the fourth transition state in the aqueous cleavage of the W-O bond of WO2(OH)-OWO2OH (a cluster model of WO3) by H2O2 (keeping its O-O bond), 3 further explicit waters, etchant at 1 mol/L, a path on which the metal first binds the new group; at this point: H transfer by ωB97M-V/SMD//B3LYP-D4 -> W-O Wiberg bond order (bond to the leaving group) 0.23, intrinsic atomic orbital charge on the central W 2.12 e, intrinsic atomic orbital charge on the leaving O -0.86 e
first transition state (TS1) along the pathway by which HBr breaks the W–O bond of WO2(OH)-OWO2OH (a cluster representing WO3) in water, 3 further explicit waters, etchant at 1 mol/L, its parts already together, a path on which the metal first binds the new group; at this point: W-Br forms by ωB97M-V/SMD//B3LYP-D4 -> W-O Wiberg bond order (bond to the leaving group) 1.02, W-Br Wiberg bond order (forming bond) 0.09